DFT results

crystal  space group  system  theory  remark  volume per atom [A^3/atom]
Cu3 Pt2  I4/mmm, no. 139  -  LDA  -  12
Bi2 Sb2 Se3 Te3  Imm2, no. 44  -  PET-OMat-S (machine-learned potential)  -  31
Mg3 N4 Sn1 Sr1  Cm, no. 8  -  r²SCAN  -  14
Nb12WO33  C2  -1% biaxial strain in the (100) plane  PBEsol  -  14
Ag7Ga2  P-3m1  -  PET-OMat-S (machine-learned potential)  -  18
C6H6Br2N2O  P-1, no. 2  -  r2SCAN+D3(BJ)  -  12
YScTi2V2Ir4  C222  -3% biaxial strain in the (001) plane  MACE-MPA-0 (machine-learned potential)  doubtful: it relaxed to a cell whose proportions differ from the given one's by over 8%  18
La1 Na1 O6 Ti2  P4/mmm, no. 123  under uniaxial strain of +0.8% in the [110] direction  r²SCAN  -  12
Cu2 Pb1 S2 Se2 Zn1  Fmm2, no. 42  -  BEEF-vdW  -  24
Ni12AlP3  P4/mmm  at 3 GPa  MACE-MPA-0 (machine-learned potential)  -  11
Pt2Ge2TeSe  P21  -2% uniaxial strain along [010]  PBEsol  -  19
Cd1 Pb3 Se2 Te2  R-3m, no. 166  (11-20) plane strained biaxially by -1.5%  PBEsol  -  29